Simulation summary

Task: estimate the PBEsol + Landauer transport result for interstitial O at the Σ3 (111)[1-10] symmetric tilt grain boundary in CsCl-type NiAl (1.76 solute atoms per nm²) (remark: the same calculation in r2SCAN missed its lab check on pure metals' clean boundaries; may not be converged).
Answer: specific resistance added to the clean boundary's 0.085 fΩ m², specific resistance 0.764 fΩ m², mean electron reflection probability 45.3 % and Landauer conductance per area 0.5931 ×10¹⁵ S/m²

Task: estimate the CCSD(T)//ωB97X-D3(BJ) result for the ion-pair process e⁻ + HfF3(NH3) → [HfF3]⁻ + [NH3]⁺ + e⁻ (gas phase) (remark: not checked against measurements).
Answer: thermochemical threshold energy at 0 K 9.70 eV

Task: estimate the harmonic transition-state theory on r2SCAN+rVV10//rev-vdW-DF2 result for the reaction CCHC(O)CHCC* → CCHC(O)CHC* + C* on Rh(211) (remark: the same calculation in rev-vdW-DF2 missed its lab check on barriers; the slab's lower magnetic state isn't used).
Answer: log10 of the forward rate constant in s⁻¹ (200 °C) 2.0, log10 of the forward rate constant in s⁻¹ (300 °C) 3.9, log10 of the forward rate constant in s⁻¹ (400 °C) 5.4 and log10 of the backward rate constant in s⁻¹ (300 °C, per site at unit coverages) -2.2

Task: estimate the ωB97M-V//ωB97X-D3(BJ) result for the loss of SH from AsCl2(SH) to give AsCl2 in the gas phase (remark: not checked against measurements).
Answer: bond dissociation energy at 0 K 2.46 eV